Computed values

[r2SCAN] Si diffusion along the Σ13 (431)[-111] symmetric tilt grain boundary in bcc Mo (remark: this method missed its lab check): substitutional silicon energy relative to the most stable silicon state there = 0.00 eV, energy difference between the substitutional Si–vacancy pair on Mo sites and the most stable state of Si there = 1.52 eV, energy difference between the Si interstitial or interstitialcy and the most stable state of Si there = 0.99 eV
[RPBE] Si diffusion along the Σ17 (530)[001] symmetric tilt grain boundary in bcc W (remark: the same calculation in r2SCAN missed its lab check): substitutional silicon energy relative to the most stable silicon state there = 0.06 eV, energy difference between the substitutional Si–vacancy pair on W sites and the most stable state of Si there = 1.06 eV, energy difference between the Si interstitial or interstitialcy and the most stable state of Si there = 0.00 eV
[r2SCAN] Si diffusion in fcc Ir (bulk) (remark: this method missed its lab check): substitutional silicon energy relative to the most stable silicon state there = 0.00 eV, energy difference between the substitutional Si–vacancy pair on Ir sites and the most stable state of Si there = 1.51 eV
[RPBE] bulk diffusion of Si in Rh (remark: the same calculation in r2SCAN missed its lab check): substitutional silicon energy relative to the most stable silicon state there = 0.00 eV, energy difference between the substitutional Si–vacancy pair on Rh sites and the most stable state of Si there = 1.59 eV